DFT results

Compound	Symmetry	Case	Functional	Remark	Result
TbIrSi₃	#107	-	BEEF-vdW	-	density of states within about 0.4 eV of the Fermi energy 0.994 states/eV per atom; electron spin polarization in an energy window around EF -73.52 %; maximum local spin moment 5.606 μB
In₅N₂PAs₂	#8	V_As⁰ center (site 1 of 2), relative to the pure elements, supercell of 30 atoms	PET-OMat-S (machine-learned potential)	-	defect formation energy 0.63 eV
Y3Sc2Sb3	P63/mcm	-	DFT (LDA)	doubtful: it includes the strain energy of another functional's geometry	enthalpy of formation -1.04 eV per atom
Ca₂PtNi₃	#166	Ti_Ca center, site fraction 1/8	MS-B86bl	doubtful: it includes the strain energy of another functional's geometry	energy of substitution 0.15 eV
ScFeAl₅	#123	-	WC	-	density of states within about 0.4 eV of the Fermi energy 0.440 states/eV per atom
alpha-WP₂	-	Wᵢ⁰ center, P-rich environment, 36 atoms per supercell	PET-OMAD-S (machine-learned potential)	-	defect formation energy 5.26 eV
Ba₄Zn₂In	#166	(101̄1) facet, 9.8 Å thick film	hybrid DFT (HSE06)	-	workfunction 2.15 eV
SbAsS₃	#62	Pb_Sb center, site fraction 1/8	rVV10	-	energy of substitution 0.09 eV
BeS	#164	-	HSE06+D3	-	elastic tensor component C44 3.17 GPa; Poisson's ratio (Voigt–Reuss–Hill average) 0.274
Y₂P₂TeSe	#2	-	AM05	doubtful: it includes the strain energy of another functional's geometry	enthalpy of formation -1.27 eV per atom
Sc₃Hf₂ZrN₆	#12	(010) facet, 4.8 Å thick film	DFT (PBEsol)	-	density of states within about 0.2 eV of the Fermi energy 0.489 states/eV per atom
Sc₅Bi₄Te	#87	V_Sc⁰ center (next to 5 Bi and 1 Te), supercell size: 30 atoms	N12	-	density of states within about 0.4 eV of the Fermi energy 0.336 states/eV per atom
CoSi	#62	(100) facet, 10.6 Å thick film	rMS-RPBEl	-	density of states within about 0.2 eV of the Fermi energy 0.471 states/eV per atom; electron spin polarization in an energy window around EF 5.43 %; maximum local spin moment 1.182 μB
Fe₃Co₂	#123	(110) facet, 7.9 Å thick film	DFT (PBEsol)	-	average distance from each atom to its closest neighbor 2.379 Å; height difference between the highest and lowest nuclei in the film 6.006 Å; smallest interatomic separation 2.330 Å
Rb₆Te₅Se	#157	-	vdW-DF2	-	direction-averaged hole mass mh (harmonic mean) 1.515 m₀
SrPbCrReO₆	#216	-	DFT (PBEsol)	doubtful: the cell and its end members may not have kept one structure	mixing enthalpy with respect to Fm3̄m Sr₂CrReO₆ and Fm3̄m Pb₂CrReO₆ -1.003 meV/atom
Ga₂GeBi	#122	(110) facet, 4.2 Å thick film	hybrid DFT (HSE06)	doubtful: it includes the strain energy of another functional's geometry	E_surf 0.45 J/m^2
ordered PbTe₀.₅Se₀.₅	#51	-	PET-OMAD-S (machine-learned potential)	-	atomic volume 31.5 Å^3/atom
Ba₂MgF₆	#139	(100) facet, 8.0 Å thick film	hybrid DFT (HSE06)	-	calculated Eg (direct) 7.695 eV
Mo₅Cr₃N₈	#25	Bᵢ⁰ center, supercell size: 32 atoms	DFT (r2SCAN)	-	density of states within about 0.4 eV of the Fermi energy 0.382 states/eV per atom; electron spin polarization in an energy window around EF 31.15 %; total magnetic moment per cell 9.664 μB; maximum local spin moment 2.461 μB
MgVO₃	#63	(110) facet, 9.3 Å thick film	PBEsol+SOC	-	magnetic moment 0.20 Bohr magnetons per atom
Cs₂Se	-	(010) film, ≈10 Å thick, Cs → K substitution at the outermost Cs sites	hybrid DFT (HSE06)	-	calculated Eg (direct) 2.744 eV
MoWCo₃Pt₄	#8	-	DFT (LDA)	-	calculated E_gap 0.00 eV
Na₂Cu₂ZrS₄	#12	(001) facet, 13.0 Å thick film	vdW-DF-cx	doubtful: the gap is so narrow that the bands may be crossed or inverted	calculated Eg (direct) 0.094 eV